Calculated properties

At the GGA-PBEsol level, YCu₃As₂ in P3̄m1, #164 shows a lowest optical phonon at the zone centre (negative if imaginary) of 90.96 cm⁻¹. At the r²SCAN level, Sn2Ge3S2Te3 in Cm shows a lowest optical phonon at the zone centre (negative if imaginary) of 33.80 cm⁻¹.